Simulation summary

We ran r²SCAN+rVV10 on the tetragonal TaRu(110)/tetragonal CuAl2(110) interface, fit 2 and found that its work of separation is 3.72 J/m², its minimum distance across the interface d_min is 2.48 Å and its contact potential difference Φ(TaRu) − Φ(CuAl2) is 0.138 eV.
We ran r²SCAN+rVV10 on the tetragonal WB(001)/cubic InSb(110) interface (remark: this method failed a lab check: work of separation) and found that its work of separation is 1.32 J/m².
We ran r²SCAN+rVV10 on the α-Tl(10-11)/anti-Ruddlesden-Popper Na4OI2(001) interface (remark: this method failed a lab check: work of separation) and found that its work of separation is 0.272 J/m².
We ran r²SCAN+rVV10 on Ia-3 Pr2O3(110) on P4mm BaTiO3(110) and found that its work of separation is 1.74 J/m², its minimum distance across the interface d_min is 1.91 Å and its dipole-induced potential shift at the interface is -1.70 eV.
We ran r²SCAN+rVV10 on the cubic AlAs(110)/orthorhombic GeSe(100) interface and found that its work of separation is 0.356 J/m², its minimum distance across the interface d_min is 2.67 Å and its dipole-induced potential shift at the interface is 0.309 eV.
We ran r²SCAN+rVV10 on Pm-3n V3Sn(110) on F-43m CdS(110) (remark: this method failed a lab check: work of separation) and found that its work of separation is 2.92 J/m².
We ran r²SCAN+rVV10 on wurtzite-derived Zn2PN3(100) surface and found that its semilocal ionisation potential IP = E_vac − EV is 5.42 eV and its electron affinity (semilocal DFT) is 2.28 eV.
We ran r²SCAN+rVV10 with HSE06 band edges on hexagonal Zr5Ge3(10-10) on a tetragonal CdGeAs2(110) substrate (remark: this method failed a lab check: a barrier's change between two metals on one substrate) and found that its Schottky barrier Φn is -0.182 eV and its Schottky barrier Φp is 0.636 eV.
When the orthorhombic CoAsS(120)/rhombohedral BaTiO3(11-20) interface is calculated with r²SCAN+rVV10, the work of separation is 0.818 J/m², the minimum distance across the interface d_min is 1.87 Å and the dipole-induced potential shift at the interface is 0.795 eV.
When bct In(001) on a B1 MgO(100) substrate is calculated with r²SCAN+rVV10 with HSE06 band edges (remark: this method failed a lab check: a barrier's change between two metals on one substrate), the Schottky barrier Φn is 3.74 eV and the Schottky barrier Φp is 2.96 eV.
When trigonal GeO2(10-10)/wurtzite-derived Mg2PN3(100) is calculated with r²SCAN+rVV10 with HSE06 band edges, the valence band step from Mg2PN3 to GeO2 is -0.802 eV and the conduction band step from Mg2PN3 to GeO2 is -0.519 eV.
We ran r²SCAN+rVV10 on P-4m2 InGaSb2(001) [zincblende (100)] on P42/mnm FeF2(001) and found that its work of separation is 0.840 J/m², its minimum distance across the interface d_min is 2.34 Å and its dipole-induced potential shift at the interface is 0.377 eV.
When a Rh(111)/tetragonal zirconia-type ZrO2(101) stack is calculated with r²SCAN+rVV10, the film–substrate separation is 2.00 Å.
When the MgSe/MgS0.25Se0.4375Te0.3125 heterojunction, coherently strained to (001)-oriented MgSe is calculated with HSE06 + SOC, the conduction band step from MgSe to MgS0.25Se0.4375Te0.3125 is 0.0849 eV, the valence band step from MgS0.25Se0.4375Te0.3125 to MgSe is -0.953 eV, the calculated Eg(MgSe) is 3.52 eV and the calculated Eg(MgS0.25Se0.4375Te0.3125) is 2.66 eV.
We ran HSE06 + SOC on the Zn0.3125Cd0.6875Te/Zn0.25Cd0.3125Mg0.4375Te heterojunction, coherently strained to (001)-oriented Zn0.375Cd0.625Te and found that its conduction band step from Zn0.3125Cd0.6875Te to Zn0.25Cd0.3125Mg0.4375Te is 0.356 eV, its valence band step from Zn0.25Cd0.3125Mg0.4375Te to Zn0.3125Cd0.6875Te is 0.323 eV, its calculated Eg(Zn0.3125Cd0.6875Te) is 1.40 eV and its calculated Eg(Zn0.25Cd0.3125Mg0.4375Te) is 2.08 eV.
When Pt(001) on KCl(110) (rock salt structure) is calculated with r²SCAN+rVV10 with HSE06 band edges, the Schottky barrier Φn is 3.16 eV.
When the phosphorene monolayer/Ag(111) interface is calculated with r²SCAN+rVV10, the work of adhesion W_adh for rigid separation is 0.863 J/m², the vertical separation dz at the interface is 2.69 Å, the contact work function is 4.65 eV and the ΔE_vac on adding the sheet is -0.0501 eV.
We ran r²SCAN on kappa-Hf9W4B and found that its ΔEf is -0.17 eV/atom.
When Y3MnC3 (Cmcm) is calculated with r²SCAN, the bulk modulus B is 120 GPa.
We ran r²SCAN on monoclinic BaMg3Ge2 (C2/m, No. 12) and found that its modulus of rigidity is 33 GPa and its Young's modulus of elasticity is 79 GPa.
We ran r²SCAN+rVV10 on the cubic MgAg(111)/hexagonal Nb4AlC3(0001) interface and found that its work of separation is 2.75 J/m², its minimum distance across the interface d_min is 2.67 Å and its contact potential difference Φ(MgAg) − Φ(Nb4AlC3) is -0.671 eV.
We ran r²SCAN on luzonite-type Ga0.75Al0.25As and found that its magnetic moment per atom is 0.00 μB/atom.
We ran r²SCAN+rVV10 with HSE06 band edges on cubic AuZn(110) on a cubic CaO(100) substrate (remark: this method failed a lab check: a barrier's change between two metals on one substrate) and found that its Schottky barrier Φn is 2.77 eV and its Schottky barrier Φp is 2.54 eV.
We ran r²SCAN+rVV10 with HSE06 band edges on a bilayer with CdI2 on top of CdPSe3 and found that its conduction band step from CdPSe3 to CdI2 is 0.301 eV.
We ran an estimate of the branch point (r²SCAN) on rhombohedral TlInS2 (thallium indium disulfide) (R-3m, No. 166) and found that its branch-point energy relative to the valence band maximum is 0.33 eV.
When the orthorhombic MgB7(011)/cubic GaSb(110) interface is calculated with r²SCAN+rVV10, the work of separation is 1.70 J/m², the minimum distance across the interface d_min is 2.03 Å and the dipole-induced potential shift at the interface is 0.553 eV.
When B1 MgO(100)/cubic ZnAl2O4(100) is calculated with r²SCAN+rVV10 with HSE06 band edges, the valence band step from ZnAl2O4 to MgO is 2.44 eV and the conduction band step from ZnAl2O4 to MgO is 3.09 eV.
We ran r²SCAN+rVV10 with HSE06 band edges on cubic ZrO2(111)/rhombohedral NaYS2(0001) and found that its valence band step from NaYS2 to ZrO2 is -3.94 eV and its conduction band step from NaYS2 to ZrO2 is -2.13 eV.
When a Zn/InP(100) stack is calculated with r²SCAN with HSE06 band edges (remark: this method failed a lab check: a barrier's change between two contacts on one III–V crystal; this method failed a lab check: a barrier's change between two nitrides or other such compounds on Si or Ge), the Schottky barrier Φn is 0.299 eV and the Schottky barrier Φp is 1.04 eV.
We ran r²SCAN+rVV10 on a Ni(001)/Zr-ended CaZrO3(010) stack and found that its film–substrate separation is 1.65 Å.
We ran r²SCAN+rVV10 on P21/m ZrTe3(001) on Pm-3m TlBr(100) (remark: this method failed a lab check: work of separation) and found that its work of separation is 0.255 J/m².
We ran r²SCAN+rVV10 on the face-centered cubic Au(111)/orthorhombic TiSi(110) interface and found that its work of separation is 2.61 J/m², its minimum distance across the interface d_min is 2.43 Å and its contact potential difference Φ(Au) − Φ(TiSi) is 1.12 eV.